1. P diffusion along the coincidence interface of Rh(111) with N-terminated WC-type TaN(0001), matched at 16:13 surface cells, rotated by 13.9°, TaN strained by 1.5% and 1.5%: DFT (PBEsol) (remark: the same calculation in r2SCAN missed its lab check; an idealized interface) Q along [$\bar{1}$01] (formation + migration) 1.69 eV, Q along [1$\bar{2}$1] (formation + migration) 1.69 eV, minimum activation energy over directions, referenced to bulk diffusion -0.82 eV, segregation-corrected activation energy difference, Q$_{gb}$ + E$_{seg}$ − Q$_{bulk}$ (easiest direction) -1.42 eV